First-principles data

1. orthorhombic hafnium(IV) oxide [Pca2₁, #29], pair made of an oxygen self-interstitial and a zirconium-on-hafnium substitution (Oᵢ–Zr_Hf): HSE (remark: shallow levels aren't counted) lowest stable charge -2 e
2. β-gallium sesquioxide [C2/m, #12], pair made of lithium in an interstitial position and a sulfur-on-oxygen substitution (Liᵢ–S_O): HSE (remark: shallow levels aren't counted) lowest stable charge 1 e